Simulation summary

With MACE-MPA-0 (machine-learned potential), we obtain for the (110) surface of BeCoNiGe (F-43m) (5.8 Å film) a surface energy σ of 1.35 J/m^2. Calculations on the (110) face of α-potassium borohydride (F-43m) (4.7 Å film) with RPBE+D3 yield a surface energy σ of 0.25 J/m^2. With PBEsol, we obtain for Sc3InN4 (Pmmm) a lattice parameter along the a axis of 3.204 Å, a unit-cell parameter b of 4.528 Å and a c-axis lattice parameter of 6.371 Å. Calculations on LaYTaNbO8 (P2) with SevenNet-l3i5 (machine-learned potential) yield an atomic volume of 13.4 Å³/atom. With HSE06@PBE, we obtain for K4ZnP2 (R-3m) a theoretical bandgap of 1.69 eV. Calculations on the (11-20) face of ZrBeSi (P63/mmc) (3.7 Å film) with PBEsol yield a surface energy σ of 2.43 J/m^2. Calculations on a sheet of Sb6Se2Te7 (C2/m) (1 layer) with PET-OMat-S+D3(BJ) (machine-learned potential) yield a formation energy of -0.08 eV/atom. With r2SCAN, we obtain for Sn3Ge3N8 (Pm) a theoretical width of the largest electronic gap close to EF of 1.222 eV and a theoretical energy gap between occupied and unoccupied states of 1.222 eV. Calculations on TiTaGe2Si2 (F222) with PBE yield a density of states N(E) averaged over approximately EF ± 0.2 eV of 0.285 states/eV per atom. Calculations on the Ni_i^{×} defect in Cs2Ni3Se4 (Fmmm) (36-atom cell, from the pure elements) with PBE yield an energy of formation of 1.72 eV. With HSE06@PBE, we obtain for the (0001) face of Lu2S3 (lutetium sulfide) (R-3c) (12.0 Å film) an ionization energy of 7.86 eV. With MACE-MPA-0+D3(BJ) (machine-learned potential), we obtain for Li3Ga2AlO6 (C2/m) (remark: without LO-TO splitting) a highest-frequency Γ mode without LO–TO splitting of 614 cm-1.